{"compound": "MgLa2Y", "space_group": "I-4m2", "system": "(100) surface, 4.9 Å film", "method": "vdW-DF-cx", "work function φ [eV]": 1.9}
{"compound": "wurtzite zinc(II) oxide", "method": "GW (G0W0 from r2SCAN)", "calculated largest spacing between adjacent energy levels near the Fermi level [eV]": 2.432, "calculated energy of the lowest unoccupied state relative to the highest occupied state [eV]": 2.432, "experiment": "band gap = 3.37 eV (300 K)"}
{"compound": "RbLiWO4 (rubidium lithium tungsten oxide)", "space_group": "I-4, #82", "system": "neutral O vacancy (V_O), supercell size: 28 atoms, reference: pure elements", "method": "DFT (PBEsol)", "energy of formation [eV]": 5.0}
{"compound": "Ti-Al compound Ti4Al3", "space_group": "Cmmm, #65", "system": "neutral Al vacancy (V_Al), 28-site supercell", "method": "DFT (r2SCAN)", "mean outward relaxation of the nearest neighbours around the defect [angstrom]": 0.002, "largest atomic shift in the host crystal [angstrom]": 0.112}
{"compound": "ordered Cd0.5Zn0.5I2", "space_group": "P-4m2, #115", "system": "Ga-on-Zn substitution (Ga_Zn), 1 in every 4 substituted", "method": "DSH", "calculated largest spacing between adjacent energy levels near the Fermi level [eV]": 1.729, "calculated energy of the lowest unoccupied state relative to the highest occupied state [eV]": 0.000}
{"compound": "NiAs-type titanium(II) selenide", "system": "Pt-on-Ti substitution (Pt_Ti), 1 in every 18 substituted", "method": "DFT (r2SCAN)", "a [angstrom]": 3.501, "lattice constant c [angstrom]": 6.592, "average nearest-neighbor distance at the 6-coordinate dopant site [angstrom]": 2.634, "relative variation of the volume per atom [%]": 2.004}
{"compound": "Cd5ZnS6", "space_group": "R3", "system": "I substituting for S (site 4 of 4), 1 in 12", "method": "hybrid DFT (HSE06)", "calculated largest spacing between adjacent energy levels near the Fermi level [eV]": 1.983, "calculated energy of the lowest unoccupied state relative to the highest occupied state [eV]": 0.000}
{"compound": "TiNbSi", "space_group": "P-62m", "system": "(10-10) surface, 5.9 Å film", "method": "r2SCAN+D3(BJ)", "surface energy γ [J/m²]": 3.1}
{"compound": "ScPb2BiO6 (scandium lead bismuth oxide)", "space_group": "P2_1/c, #14", "system": "(010) slab, 11.7-Å-thick slab", "method": "HISS+SOC", "calculated direct band gap [eV]": 3.018}
{"compound": "VNiSi (vanadium nickel silicide)", "space_group": "Pnma, #62", "system": "(100) slab, 5.9-Å-thick slab", "method": "DFT (PBEsol)", "average nearest-neighbor distance ⟨d_NN⟩ [angstrom]": 2.325, "slab thickness d between the centres of the outermost atoms [angstrom]": 5.563, "separation of the closest pair of atoms [angstrom]": 2.254}
{"compound": "Sr-Al-Sn compound Sr3Al2Sn2", "space_group": "Immm, #71", "system": "(100) slab, 6.7-Å-thick slab", "method": "DFT (r2SCAN)", "surface energy γ [J/m²]": 0.9}
{"compound": "Ti3Fe5RuGe3 (titanium iron ruthenium germanide)", "space_group": "Imm2, #44", "method": "DD-RSH-CAM", "calculated E_gap [eV]": 1.6}
{"compound": "ordered Sn0.1Si0.4Ge0.5", "space_group": "R3m, #160", "system": "neutral interstitial Li atom (Li_i), 30-site supercell", "method": "GFN1-xTB (tight binding)", "D(E) averaged from about 0.4 eV below to about 0.4 eV above E_F [states/eV per atom]": 0.175}
{"compound": "NaBeP (sodium beryllium phosphide)", "space_group": "P-6m2, #187", "system": "(11-20) slab, 9.1-Å-thick slab", "method": "hybrid DFT (HSE06)", "average nearest-neighbor distance ⟨d_NN⟩ [angstrom]": 2.287, "slab thickness d between the centres of the outermost atoms [angstrom]": 7.859, "separation of the closest pair of atoms [angstrom]": 1.944}
{"compound": "UTi2O6 (uranium titanium oxide)", "space_group": "C2/m, #12", "method": "HISS", "maximum spin magnetic moment on a single atom [μ_B]": 1.656}
{"compound": "PdNiZn5", "space_group": "P4/mmm", "system": "neutral Ni vacancy, 28-atom cell, from the pure elements", "method": "MACE-MPA-0 (machine-learned potential)", "remark": "doubtful: it relaxed to a cell whose proportions differ from the given one's by over 8%", "energy of formation [eV]": 0.4}
{"compound": "Mg2PtAg3O6 (magnesium platinum silver oxide)", "space_group": "C2/m, #12", "method": "mBEEF", "remark": "doubtful: it includes the strain energy of another functional's geometry", "formation enthalpy [eV per atom]": -1.3}
{"compound": "Sc-Ta-Co-Bi compound ScTaCo2Bi2", "space_group": "Pmn2_1, #31", "method": "MACE-MPA-0 (machine-learned potential)", "formation enthalpy [eV per atom]": -0.2}
{"compound": "Cr-Al compound Cr2Al3", "space_group": "P4_132, #213", "method": "PBEsol+DMFT", "largest persistent d-electron local moment in the paramagnet [μ_B]": 0.431, "max. instantaneous d moment [μ_B]": 2.027, "quasiparticle mass renormalization": 1.383}
{"compound": "La-Ga compound La5Ga2", "space_group": "C2/c, #15", "system": "(001) slab, 4.3-Å-thick slab", "method": "DFT (PBEsol)", "surface energy γ [J/m²]": 1.0}
{"compound": "ZnSnAsSb", "space_group": "Cc, #9", "method": "PET-OMAD-S (machine-learned potential)", "formation enthalpy [eV per atom]": -0.1}
{"compound": "Rb2MgFeH6 (rubidium magnesium iron hydride)", "space_group": "P-3m1, #164", "system": "(11-20) slab, 11.9-Å-thick slab", "method": "v2-sregTM", "ionization potential (IP) [eV]": 2.6}
{"compound": "Mg4Pd3In", "space_group": "P4/mmm", "method": "hybrid DFT (HSE06)", "D(E) averaged from about 0.4 eV below to about 0.4 eV above E_F [states/eV per atom]": 0.294}
{"compound": "Nb-Pd-Al compound NbPd2Al3", "space_group": "P4/mmm, #123", "system": "vanadium-on-Nb substitution, 1 in every 4 substituted", "method": "hybrid DFT (HSE06)", "D(E) averaged from about 0.4 eV below to about 0.4 eV above E_F [states/eV per atom]": 0.282}
{"compound": "stannite copper cadmium germanium selenide", "system": "As-on-Ge substitution (As_Ge), 1 in every 5 substituted", "method": "DFT-LDA", "remark": "doubtful: the moment doesn't fit the electron count, so bands are partly filled on this k-mesh", "total spin magnetic moment of the cell [μ_B]": 0.625, "maximum spin magnetic moment on a single atom [μ_B]": 0.039}
{"compound": "LiAg3Lu4Te8 (lithium silver lutetium telluride)", "space_group": "P-3m1, #164", "method": "DFT (r2SCAN)", "average volume per atom [Å³/atom]": 28}
{"compound": "Zr3NiO", "space_group": "Cmcm", "method": "DFT (r2SCAN)", "D(E) averaged from about 0.4 eV below to about 0.4 eV above E_F [states/eV per atom]": 0.663}
{"compound": "Sc2Zn3Si (scandium zinc silicide)", "space_group": "Fmmm, #69", "method": "HISS", "D(E) averaged from about 0.4 eV below to about 0.4 eV above E_F [states/eV per atom]": 0.426}
{"compound": "ordered Hf1.5Zr0.5MoGe2", "space_group": "Amm2, #38", "method": "DFT (r2SCAN)", "D(E) averaged from about 0.4 eV below to about 0.4 eV above E_F [states/eV per atom]": 0.312, "alloy formation enthalpy from the P4/mbm parent compounds Hf2MoGe2 and Zr2MoGe2 [meV/atom]": 0.351}
{"compound": "MgHf3N (magnesium hafnium nitride)", "space_group": "Cmcm, #63", "system": "As-on-N substitution (As_N), doped with 16.7% arsenic", "method": "DFT (r2SCAN)", "D(E) averaged from about 0.4 eV below to about 0.4 eV above E_F [states/eV per atom]": 0.501}
{"compound": "Zr2Ge", "space_group": "P4/nmm", "system": "(100) surface, 9.8 Å film", "method": "hybrid DFT (HSE06)", "work function φ [eV]": 3.6}
{"compound": "Y4SiSeS2", "space_group": "P2/m, #10", "system": "neutral S vacancy (V_S) (site 2 of 2), supercell size: 32 atoms, reference: pure elements", "method": "r2SCAN+SOC", "remark": "doubtful: it includes the strain energy of another functional's geometry", "energy of formation [eV]": 4.8}